First-principles data

- W4SiB [P4/mcc]: DFT (r2SCAN) reflectivity at 450 nm 52 %, reflectivity at 550 nm 54 %, reflectivity at 633 nm 52 %, reflectivity at 650 nm 52 %
- MgAu3 [Cmcm]: DFT (r2SCAN) reflectivity at 450 nm 59 %, reflectivity at 550 nm 79 %, reflectivity at 633 nm 85 %, reflectivity at 650 nm 85 %
- TaNi4Ga3 [R-3m]: DFT (r2SCAN) reflectivity at 450 nm 48 %, reflectivity at 550 nm 47 %, reflectivity at 633 nm 48 %, reflectivity at 650 nm 49 %
- Ir2Ga [Cmc21]: DFT (r2SCAN) reflectivity at 450 nm 57 %, reflectivity at 550 nm 61 %, reflectivity at 633 nm 62 %, reflectivity at 650 nm 61 %
- NiRhCu4 [P4/mmm]: DFT (r2SCAN) reflectivity at 450 nm 58 %, reflectivity at 550 nm 63 %, reflectivity at 633 nm 66 %, reflectivity at 650 nm 67 %
- Ca3Mg [P63/mmc]: DFT (r2SCAN) reflectivity at 450 nm 55 %, reflectivity at 550 nm 67 %, reflectivity at 633 nm 76 %, reflectivity at 650 nm 79 %
- C14 Laves phase CaCd2: DFT (r2SCAN) reflectivity at 450 nm 68 %, reflectivity at 550 nm 74 %, reflectivity at 633 nm 68 %, reflectivity at 650 nm 69 %
- Y3IrAg [Fmmm]: DFT (r2SCAN) reflectivity at 450 nm 43 %, reflectivity at 550 nm 51 %, reflectivity at 633 nm 55 %, reflectivity at 650 nm 56 %
- WAlSi [I4mm]: DFT (r2SCAN) reflectivity at 450 nm 37 %, reflectivity at 550 nm 33 %, reflectivity at 633 nm 38 %, reflectivity at 650 nm 40 %
- Y6Al2C [Fm-3m]: DFT (r2SCAN) reflectivity at 450 nm 50 %, reflectivity at 550 nm 47 %, reflectivity at 633 nm 53 %, reflectivity at 650 nm 55 %
- Zr2Ru5B2Sb [P4/mbm]: DFT (r2SCAN) reflectivity at 450 nm 51 %, reflectivity at 550 nm 52 %, reflectivity at 633 nm 50 %, reflectivity at 650 nm 51 %
- Ba3Ag4In2 [C2/m]: DFT (r2SCAN) reflectivity at 450 nm 49 %, reflectivity at 550 nm 55 %, reflectivity at 633 nm 61 %, reflectivity at 650 nm 61 %
- La2PdAl7 [I41md]: DFT (r2SCAN) reflectivity at 450 nm 59 %, reflectivity at 550 nm 59 %, reflectivity at 633 nm 60 %, reflectivity at 650 nm 60 %
- Mg2Pd8P [P4/mmm]: DFT (r2SCAN) reflectivity at 450 nm 55 %, reflectivity at 550 nm 59 %, reflectivity at 633 nm 62 %, reflectivity at 650 nm 62 %
- Y2Ni3Ga4Al [P-4m2]: DFT (r2SCAN) reflectivity at 450 nm 44 %, reflectivity at 550 nm 49 %, reflectivity at 633 nm 58 %, reflectivity at 650 nm 60 %
- Sc2TaNbGe2 [P-4m2]: DFT (r2SCAN) reflectivity at 450 nm 51 %, reflectivity at 550 nm 50 %, reflectivity at 633 nm 52 %, reflectivity at 650 nm 53 %
- Mg2PdPt9 [P4/mmm]: DFT (r2SCAN) reflectivity at 450 nm 63 %, reflectivity at 550 nm 71 %, reflectivity at 633 nm 72 %, reflectivity at 650 nm 72 %
- La2Cu2Al [Immm]: DFT (r2SCAN) reflectivity at 450 nm 56 %, reflectivity at 550 nm 63 %, reflectivity at 633 nm 63 %, reflectivity at 650 nm 62 %
- CaSi3 [I4/mmm]: DFT (r2SCAN) reflectivity at 450 nm 55 %, reflectivity at 550 nm 59 %, reflectivity at 633 nm 62 %, reflectivity at 650 nm 62 %
- Mn2Ni3Ga [P-3m1]: DFT (r2SCAN) reflectivity at 450 nm 39 %, reflectivity at 550 nm 45 %, reflectivity at 633 nm 48 %, reflectivity at 650 nm 48 %
- ZrAgAu2 [Pmmn]: DFT (r2SCAN) reflectivity at 450 nm 47 %, reflectivity at 550 nm 56 %, reflectivity at 633 nm 54 %, reflectivity at 650 nm 55 %
- La2ScAu3Ge4 [P-4m2]: DFT (r2SCAN) reflectivity at 450 nm 54 %, reflectivity at 550 nm 52 %, reflectivity at 633 nm 50 %, reflectivity at 650 nm 50 %
- HfNiAs [P-6m2]: DFT (r2SCAN) reflectivity at 450 nm 44 %, reflectivity at 550 nm 45 %, reflectivity at 633 nm 42 %, reflectivity at 650 nm 42 %
- Ag5Al4 [C2/m]: DFT (r2SCAN) reflectivity at 450 nm 69 %, reflectivity at 550 nm 69 %, reflectivity at 633 nm 71 %, reflectivity at 650 nm 72 %